DFT results

formula  space group  system  functional  result
Na2Sn(C2O4)2  C2/c  holes  HSE06 + SOC  S (900 K, doping 1e+18 cm⁻³) 793 μV K⁻¹; S (900 K, doping 1e+19 cm⁻³) 595 μV K⁻¹; S (900 K, doping 1e+20 cm⁻³) 396 μV K⁻¹; S (900 K, doping 1e+21 cm⁻³) 192 μV K⁻¹
Sr₂MgH₆  P-3m1, no. 164  negative charge carriers (e⁻)  r2SCAN + SOC  peak thermoelectric power factor per relaxation time at room temperature 19 ×10¹⁰ W/(m K² s); peak thermoelectric power factor per relaxation time at 600 K 54 ×10¹⁰ W/(m K² s); peak thermoelectric power factor per relaxation time at 900 K 91 ×10¹⁰ W/(m K² s)